Calculated properties

Crystal  System  Method  Remark  Result
gas-phase dissociation Sn(vinyl)2⁻ → Sn(vinyl)⁻ + C2H3  -  ωB97M-V//ωB97X-D3(BJ)  not checked against measurements  dissociation energy at 0 K 2.82 eV
one F atom replacing one O atom in amorphous In-Ga oxide (In:Ga atomic ratio 3:1)  at an O site originally bonded to Ga at 1.91 Å, In at 2.20 Å, In at 2.21 Å, In at 2.33 Å, Fermi level at the conduction band minimum, against ½F2 and ½O2  DD-PBE0  a learned potential made the glass; not checked against measurements; one site in one model  E$_{form}$, charge state +1 -0.54 eV; E$_{form}$, charge state -1 0.41 eV
monoclinic P21/c HfO$_{2}$ with 6.25% cation-site Sc doping and 1.56% of O sites vacant for charge compensation  clamped to the polar phase's (111) plane at 0% biaxial strain, in its own lowest orientation, one quasi-random Hf30Sc2O63 cell  r2SCAN+rVV10  the monoclinic phase is strongly distorted  density ρ 9.605 g cm⁻³; effective polar optical phonon frequency 278 1/cm
adsorbed ruthenium cluster of 4 atoms on clean RuAl(110)  unreacted with the surface  GGA-PBEsol  the same calculation in r2SCAN+rVV10 missed its lab check  energy of the heaped or upright form less the flat-lying form 1.64 eV
5-layer stack of WSe2 in AbA BaB AcA CaC AcA stacking  sites lettered from the bottom, anions in capitals  DFT-LDA  not checked against measurements; the LDA lacks long-range dispersion  interlayer E$_{bind}$ (per interface) 13.18 meV Å⁻²
amorphous Si3N4 with 4.3 NH2 and 4.3 NH per nm²  reaction N-[C4H8O]* + Mo(NtBu)2(NMe2)2 → N-Mo(NtBu)2(NMe2)* + [C4H8O]NMe2* (Mo(NtBu)2(NMe2)2 = bis(tert-butylimido)bis(dimethylamido)molybdenum) at a full inhibitor layer of butanal (bound by butanal → C4H8O*; 0.9 per nm²), 1.16 nm² cell, gas at 10 Pa  transition-state theory on rev-vdW-DF2//r2SCAN+rVV10  not checked against measurements; crowded by its periodic images; from a constrained structure, not a true saddle; its edge-sharing tetrahedra may be unusually reactive; one patch of a glass that a learned potential made; the final products' energy is unknown; the slab has a lower form; with estimated vibrations  log10(r$_{net}$ / s⁻¹) per site at 150 °C, competing reactions neglected -54.2; log10(r$_{net}$ / s⁻¹) per site at 250 °C, competing reactions neglected -44.7; log10(r$_{net}$ / s⁻¹) per site at 350 °C, competing reactions neglected -38.2
bare m-ZrO$_{2}$($\bar{1}$11) surface  Hf atom (in Cl2Hf; bonded to 2 Cl, and to 3 O of the surface) of the adsorbed product of the step HfCl3* → HfCl2* + Cl* (earlier: HfCl4 dissociates at its bond to Cl), coverage 0.75 per nm²  HSE06 ΔSCF on r2SCAN+rVV10 geometries  its lab check passed, but had no case like this; its calibration, in a metal, may not carry over; the product may have lower forms; less sure for a transition metal in a compound  Hf 4f7/2 core-electron binding energy (CEBE) from the adsorbate-free substrate's vacuum level on a scale anchored to one measured line 21.96 eV
gaseous SnMe3(SiH3)  name: trimethyl(silyl)tin  B2GP-PLYP-D3(BJ)//ωB97X-D3(BJ)  not checked against measurements  ionization energy without geometry relaxation 9.13 eV; adiabatic ionization potential 8.26 eV
Si substituting for Mo at the coincidence interface of tetragonal MoSi2(110) with Si-terminated 3C-SiC(111)  one antisite atom per 0.71 nm², matched at 4:9 surface cells, rotated by 0.1°, SiC strained by -2% and -2.3%  r2SCAN meta-GGA  not checked against measurements; an idealized interface, with no sites tried inside the SiC  antisite segregation energy to the free MoSi$_{2}$ fracture surface relative to a substitutional site in bulk MoSi$_{2}$ (negative if bound) -4.74 eV
N2H4 adsorbed on α-cristobalite SiO2(101) with 4.9 single silanols per nm²  coverage 0.61 per nm², intact  r2SCAN+rVV10  -  shortest H-bond distance r(H···N), surface O-H donor 1.72 Å; largest-magnitude change in N-H bond length on adsorption (signed) 0.005 Å; largest Δr(N–N) upon adsorption 0.001 Å
gaseous RuCpCl(CO)⁺  cation of: carbonylchloro(cyclopentadienyl)ruthenium  ωB97M-V//ωB97X-D3(BJ)  -  ground-state 2S + 1 value 2
SiO2 on Si(001) (model 3)  Si dangling bond (backed by three Si, a centre of the Pb family) with added NH2 near the interface, 0.9 Å into the Si from interface 1  HSE06 hybrid DFT  one site in one model; shallow levels aren't counted; a lower structure may be missing  stable defect charge state q from VBM to CBM of Si 0.00 e